DFT results

When N₂ as a molecular interstitial in a low-density model of amorphous InGaZnO₄ at 5.24 g/cm³ (averaged over void-adjacent sites) is calculated with r2SCAN meta-GGA (remark: a learned potential made the glass; not checked against measurements; a lower hop is often missed; one hop doesn't show how mobile it is; the sites that gave a value needn't be typical), the minimum activation energy for a single N₂ diffusion jump in the 0 charge state is 1.69 eV.
We ran DD-PBE0 on interstitial Cl in amorphous In-Ga-Zn oxide (In:Ga:Zn = 3:2:1) (mean over sites) (remark: a learned potential made the glass; not checked against measurements; a lower hop is often missed; one hop doesn't show how mobile it is) and found that its lowest barrier to a single site-to-site hop of Cl, q = -1 is 1.32 eV.